Computed values

With HSE06, we obtain for rhombohedral PbZrO3 (space group R-3c) a theoretical density of 8.172 g cm⁻³, a mean nearest-neighbour distance of 2.189 Å, a lattice constant a of 5.851 Å, a lattice parameter c of 14.25 Å and an avg. NN distance at the Pb site (3 neighbors) of 2.553 Å. When PbZrO3 (Pbam) is measured, the density is 8.3 g/cm³. With r²SCAN, we obtain for TiW2Ga3 (space group Cmmm) a theoretical density of 11.33 g cm⁻³, a mean nearest-neighbour distance of 2.676 Å, a lattice constant a of 4.337 Å, a lattice constant b of 10.03 Å, a lattice parameter c of 4.212 Å and an avg. NN distance at the W site (12 neighbors) of 2.813 Å. Calculations on trigonal RuRh3Co2 (space group P3m1) with r²SCAN yield a theoretical density of 11.25 g cm⁻³, a mean nearest-neighbour distance of 2.574 Å, a lattice constant a of 2.652 Å, a lattice parameter c of 12.79 Å and an avg. NN distance at the Rh site (12 neighbors) of 2.668 Å. With GGA-PBEsol, we obtain for Ni6CoSi7 (space group P4/mmm) a theoretical density of 6.606 g cm⁻³, a mean nearest-neighbour distance of 2.410 Å, a lattice constant a of 2.765 Å, a lattice parameter c of 19.97 Å and a mean radius of the first coordination shell around the nickel site of 2.500 Å. Calculations on W (space group Cccm) with r²SCAN yield a theoretical density of 18.71 g cm⁻³, a mean nearest-neighbour distance of 2.700 Å, a lattice constant a of 2.743 Å, a lattice constant b of 5.129 Å, a lattice parameter c of 13.92 Å and an avg. NN distance at the W site (10 neighbors) of 2.801 Å. When W (bcc, Im-3m) is measured, the density is 19.35 g/cm³ (298 K, uncertain). With HSE06, we obtain for trigonal CsGeBiI6 (space group P-31c) a theoretical density of 4.179 g cm⁻³, a mean nearest-neighbour distance of 3.124 Å, a lattice constant a of 7.844 Å and a lattice parameter c of 17.54 Å. Calculations on Mg4Se2STe (space group I-42m) with r²SCAN yield a theoretical density of 3.202 g cm⁻³, a mean nearest-neighbour distance of 2.532 Å, a lattice constant a of 6.008 Å, a lattice parameter c of 11.92 Å and an avg. NN distance at the Mg site (4 neighbors) of 2.599 Å. With GGA-PBEsol, we obtain for orthorhombic Hf4IrRhCo2 (space group Amm2) a theoretical density of 14.17 g cm⁻³, a mean nearest-neighbour distance of 2.673 Å, a lattice constant a of 4.238 Å, a lattice constant b of 3.243 Å, a lattice parameter c of 19.21 Å and a mean radius of the first coordination shell around the hafnium site of 2.855 Å. Calculations on rhombohedral As2STe2 (space group R-3m) with r2SCAN+rVV10 yield a theoretical density of 5.652 g cm⁻³, a mean nearest-neighbour distance of 2.757 Å, a lattice constant a of 3.906 Å, a lattice parameter c of 29.16 Å and an avg. NN distance at the As site (6 neighbors) of 2.761 Å. Calculations on CrFeSe2F2 (space group Pm) with rev-vdW-DF2 yield a theoretical density of 5.079 g cm⁻³, a mean nearest-neighbour distance of 2.204 Å, a lattice constant a of 5.370 Å, a lattice constant b of 3.278 Å, a lattice parameter c of 5.643 Å and a lattice parameter β (conventional cell) of 90.11 °. Calculations on triclinic C5H4P2O3Se2 (space group P-1) (at 2 GPa) with HSE06+D3 yield a theoretical density of 2.575 g cm⁻³, a mean nearest-neighbour distance of 1.388 Å and an avg. NN distance at the P site (2 neighbors) of 1.409 Å. Calculations on hexagonal VW3Se6Te2 (space group P-6m2) with r2SCAN+D3(BJ) yield a theoretical density of 8.519 g cm⁻³, a mean nearest-neighbour distance of 2.569 Å, a lattice constant a of 3.355 Å, a lattice parameter c of 26.63 Å and an avg. NN distance at the V site (6 neighbors) of 2.652 Å.